DFT-r2SCAN gives a Zn atom (bonded to 3 O; 3.17 Å from the defect) at an O vacancy holding one H (charge +1; as H on metal; the missing O was bonded to 1 In, 1 Ga and 1 Zn; nearest metals Ga at 1.8 Å, Zn at 1.9 Å, In at 2.2 Å, Zn at 3.2 Å and Ga at 3.2 Å) in non-crystalline InGaZnO₄ formed by cooling at 270 kelvin per picosecond (remark: not checked against measurements; a learned potential made the glass; without the cell's charged background, about 0.2 eV higher per unit of positive charge; with the core hole its sign may differ) a Zn 1s binding energy shift in the initial-state approximation, relative to the Zn mean in the pristine film of 0.39 eV and an initial-state contribution to the Zn 1s binding energy shift, referenced to the same atom with no defect present of 0.23 eV.